PET-OMat-S (machine-learned potential) run on Sr5CaMg4 (#123) finished: VRH shear modulus G = 10.05 GPa, Young's modulus (Voigt–Reuss–Hill average) = 24.98 GPa, elastic tensor component C11 = 25.83 GPa, elastic tensor component C12 = 11.54 GPa, elastic tensor component C13 = 12.97 GPa, elastic tensor component C33 = 19.75 GPa
vdW-DF3-opt1 run on VZnHgGa (#139) finished: density of states N(E) averaged over approximately EF ± 0.4 eV = 0.613 states/eV per atom